Calculated properties

crystal; symmetry; functional; result; lab value
NiAs-type MgTe; P6₃/mmc; r²SCAN+rVV10; "crystallographic density Dx 4.85 g/cm3; cohesion energy 3.17 eV atom⁻¹"; "MgTe (phase not stated): cohesive energy = 2.86 eV per atom (heats of formation); MgTe (wurtzite, P63mc): density = 3.85 g/cm³"
Ge₂Te₃; R3̄m; r²SCAN+rVV10; "crystallographic density Dx 6.36 g/cm3; decomposition energy (negative if stable) 47 meV atom⁻¹; cohesion energy 3.13 eV atom⁻¹; DOS at the Fermi level 0.52 per eV per atom"; -
NaV3O7; Pmmn; r2SCAN; "crystallographic density Dx 3.48 g/cm3; decomposition energy (negative if stable) 39 meV atom⁻¹; cohesion energy 5.73 eV atom⁻¹"; -
MgZnSi₂P₄; I4̄; r²SCAN+rVV10; "crystallographic density Dx 2.84 g/cm3; decomposition energy (negative if stable) 17 meV atom⁻¹; cohesion energy 3.86 eV atom⁻¹"; -
WNi6Al; P4/mmm; r2SCAN; "crystallographic density Dx 10.35 g/cm3; decomposition energy (negative if stable) 24 meV atom⁻¹; cohesion energy 5.16 eV atom⁻¹; DOS at the Fermi level 0.78 per eV per atom"; -
CaYSi₂; Pmma; r2SCAN; "crystallographic density Dx 3.42 g/cm3; decomposition energy (negative if stable) 34 meV atom⁻¹; cohesion energy 4.61 eV atom⁻¹; DOS at the Fermi level 0.44 per eV per atom"; -
Hf₃CuGa₃; C2/m; r2SCAN; "crystallographic density Dx 11.03 g/cm3; decomposition energy (negative if stable) 22 meV atom⁻¹; cohesion energy 5.02 eV atom⁻¹; DOS at the Fermi level 0.62 per eV per atom"; -
ErCoSn; Pnma; r2SCAN; "crystallographic density Dx 9.36 g/cm3; decomposition energy (negative if stable) 27 meV atom⁻¹; DOS at the Fermi level 0.53 per eV per atom"; -
In₃₆OsTe₁₇Se₁₈; Cm; r²SCAN+rVV10; "crystallographic density Dx 5.75 g/cm3; decomposition energy (negative if stable) 81 meV atom⁻¹; cohesion energy 3.16 eV atom⁻¹; DOS at the Fermi level 0.00 per eV per atom"; -
V₂Rh₅Ge; Pbam; r2SCAN; "crystallographic density Dx 10.50 g/cm3; decomposition energy (negative if stable) -5 meV atom⁻¹; cohesion energy 5.54 eV atom⁻¹; DOS at the Fermi level 0.87 per eV per atom"; -
Nb₈Rh₂₃Bi; P4/mmm; r2SCAN; "crystallographic density Dx 11.67 g/cm3; decomposition energy (negative if stable) 40 meV atom⁻¹; cohesion energy 6.11 eV atom⁻¹; DOS at the Fermi level 0.45 per eV per atom"; -
spinel Lu₂MgSe₄; -; r2SCAN; "crystallographic density Dx 6.10 g/cm3; decomposition energy (negative if stable) -9 meV atom⁻¹; cohesion energy 4.85 eV atom⁻¹"; -
ZnMnB₄C₁₆N₁₆; P3̄m1; r²SCAN+rVV10; "crystallographic density Dx 1.67 g/cm3; decomposition energy (negative if stable) 554 meV atom⁻¹; cohesion energy 5.87 eV atom⁻¹"; -
La₂MgTe₄; I4̄2d; r²SCAN+rVV10; "crystallographic density Dx 6.14 g/cm3; decomposition energy (negative if stable) 87 meV atom⁻¹; cohesion energy 4.45 eV atom⁻¹"; -
AuInSe₂; I4̄2m; r2SCAN; "crystallographic density Dx 6.74 g/cm3; decomposition energy (negative if stable) -9 meV atom⁻¹; cohesion energy 3.19 eV atom⁻¹"; -
Sc₅As₄S; Immm; r2SCAN; "crystallographic density Dx 4.63 g/cm3; decomposition energy (negative if stable) 4 meV atom⁻¹; cohesion energy 5.17 eV atom⁻¹; DOS at the Fermi level 0.22 per eV per atom"; -